* interstitial H atom in the vicinity of the a-Al2O3/a-InGa3Zn2O8 interface, 0.6 Å from interface 1 in a-InGa3Zn2O8, bonded to 1 O for q = +1 and to 1 Zn for q = -1: DFT-r2SCAN (remark: one site in one model; one charge is only metastable; its depth differs with its charge; the same calculation in HSE06 missed its lab check) ε(+1/0) − E_VBM, a-InGa3Zn2O8 4.43 eV
* wurtzite GaN, P_N-H_i associate, charge 0, spin 1/2, about Cs symmetry, nucleus: N with 4 Ga at 1.94 to 1.96 Å, 4.93 Å from the atom with the most spin: DFT-HSE06 (remark: this charge is never the stable one) isotropic ¹⁴N hfcc 14.2 MHz, ¹⁴N anisotropic hyperfine constant b (A∥ = a + 2b) 1.88 MHz, ¹⁴N nuclear quadrupole coupling constant 0.37 MHz, electric field gradient asymmetry parameter 0.57, N↑ − N↓ in the atom's Voronoi cell 0.039 electrons, s-orbital spin population in the atom's PAW sphere 0.005 electrons
* *RuCl(CO)2 → *Ru(CO)2 + *Cl over Ru(0001): r2SCAN+rVV10//rev-vdW-DF2 (remark: this method puts whole depositions too far uphill) ΔE of reaction with adsorbates at infinite separation -0.62 eV
* amorphous InGaZnO_x (In/Ga/Zn molar ratio 2/1/1), Zn atom (bonded to 4 O; 2.76 Å from the defect) at an O vacancy (charge 0; the missing O was bonded to 1 Ga and 2 Zn; nearest metals Ga at 1.6 Å, Zn at 1.6 Å, Zn at 2.8 Å, Zn at 3.0 Å and Zn at 3.3 Å): HSE06 on r2SCAN geometries (remark: such values missed their lab check; a learned potential made the glass) C_Q (e²qQ/h) of ⁶⁷Zn 20.3 MHz
* OH/NH-terminated β-Si3N4(0001) (6.0/6.0 per nm²) after swapping 6.0 OH per nm² for Cl, 1.50 nm² surface cell: HSE06//r2SCAN+rVV10 (remark: the starting surface has a lower form) ΔE_vac vs. the unmodified surface (referenced to the potential deep in the slab) -0.13 eV
* Cu2O(100) slab with 5.6 bridge-bonded OH per nm² (native Cu oxide model), reaction [C2H3O2]* + Hf(NMe2)4 → NMe2* + [C2H3O2]Hf(NMe2)3* (Hf(NMe2)4 = tetrakis(dimethylamido)hafnium) at a full inhibitor layer of acetic acid (bound by AcOH + OH* → C2H3O2* + H2O; 5.6 per nm²), 1.43 nm² supercell: optB88-vdW//r2SCAN+rVV10 (remark: not checked against measurements; in the adsorbed product the ligand only bridges to the surface) energy of the adsorbed products relative to the separated reactants -0.12 eV
* an isolated pair of neutral Se and Cd atoms, lowest electronic state found: scalar-relativistic r2SCAN highest occupied one-electron energy level at an internuclear separation of 1.3 Å -6.69 eV, highest occupied one-electron energy level at an internuclear separation of 1.4 Å -6.52 eV, highest occupied one-electron energy level at an internuclear separation of 1.5 Å -6.36 eV, highest occupied one-electron energy level at an internuclear separation of 1.6 Å -6.22 eV, highest occupied one-electron energy level at an internuclear separation of 1.8 Å -5.93 eV, highest occupied one-electron energy level at an internuclear separation of 2 Å -5.66 eV
* gaseous La(iPr-fmd)2⁺, singlet, cation of: bis(N,N'-diisopropylformamidinato)lanthanum: ωB97X-D3(BJ) E_ZPE 11.832 eV
* unimolecular decomposition of SnF2Cl2(g) to SnF2Cl(g) and Cl(g): B2GP-PLYP-D3(BJ)//ωB97X-D3(BJ) (remark: not checked against measurements) bond dissociation energy at 0 K 3.51 eV
* formation of the F⁺ fragment ion from gaseous WF2(NH2)⁺ by neutral loss of WF(NH2): ωB97M-V//ωB97X-D3(BJ) (remark: not checked against measurements; a ground state's spin is unsure) fragmentation energy at 0 K 15.27 eV
* the gas-phase dissociation SiF(OH) → SiF + OH: B2GP-PLYP-D3(BJ)//ωB97X-D3(BJ) (remark: not checked against measurements) bond dissociation energy at 0 K 5.45 eV
* lone rhenium atom on a free-standing one-layer 1H-WS2 membrane with one missing S atom in the top face: RPBE on r2SCAN+rVV10 geometries (remark: the same calculation in r2SCAN+rVV10 missed its lab check; a second code binds it more weakly) E_ads at the most favorable site, referenced to the isolated atom, positive for binding 3.52 eV, energy of the transition state for crossing the sheet, with the free atom as zero 0.51 eV
* amorphous In-Ga-Zn oxide (In:Ga:Zn = 3:2:1), In atom (neighbours O at 2.12, 2.16, 2.16 and 2.22 Å; H at 1.79 Å; nearest metal In at 3.23 Å; 1.79 Å from the defect) at an O vacancy holding one H (charge -1; as H on metal; the missing O was bonded to 2 In, 1 Ga and 1 Zn; nearest metals Ga at 2.1 Å, In at 2.1 Å, Zn at 2.4 Å, In at 2.5 Å and In at 3.6 Å): DFT-r2SCAN (remark: not checked against measurements; a learned potential made the glass; metals trap two of the electrons, and in HSE06 such forms are almost never as stable as charge +1; includes a lasting rearrangement of the glass; without the cell's charged background, about 0.2 eV higher per unit of positive charge; with the core hole its sign may differ) initial-state In 1s binding energy relative to the average for indium in the defect-free film -0.07 eV, defect-induced initial-state shift in the In 1s binding energy of the same atom -0.42 eV
* OH-terminated SiO2(101) (α-cristobalite, single silanols, 4.9 OH nm⁻²), etch step (*O)2SiCl2 + HF(g) → (*O)SiCl2F + *OH (HF breaking the Si-O back bond; once the site has reacted with 1 HCl), 1.63 nm² surface cell: RPBE//r2SCAN+rVV10 (remark: r2SCAN+rVV10 missed its lab check on barriers) activation barrier relative to the adsorbed reactants 1.72 eV, TS energy relative to isolated reactants 1.38 eV, back-reaction barrier 1.10 eV
* bare TiN(100), N atom (bonded to 2 C and Hf, and to Ti of the surface; N-C 1.47 Å, N-Hf 2.16 Å, N-surface Ti 2.29 Å) of intact adsorbed HfCp(NMe2)3, coverage 0.86 per nm²: RPBE ΔSCF on r2SCAN+rVV10 geometries (remark: its lab check passed, but had no case like this; the hole is probably overscreened in this small cell) N 1s binding energy (referenced to the Fermi level, calibrated to one measured line) 399.48 eV, ΔBE(N 1s) vs. the substrate peak 2.26 eV
* adsorbed CH2CHC on the Mo–Si-terminated t-MoSi2(110) surface (t = tetragonal): rev-vdW-DF2 net charge of the adsorbed species by Bader analysis -1.71 e, work-function difference between the surface with and without the adsorbate, one adsorbate per 1.25 nm² -0.12 eV, wavenumber of the stiffest harmonic adsorbate mode 3109 1/cm